Computed values

crystal  case  method  remark  transition level above valence band of Si0.75Ge0.25 (0/-1) [eV]
N on Si's site with added H near the interface of SiO2 on Si0.75Ge0.25(001) strained to Si  depth in Si₀.₇₅Ge₀.₂₅ = 2.4 Å, relative to interface 1  TASK  one site in one model; includes a wider rearrangement of the stack; the same calculation in HSE06 missed its lab check  0.53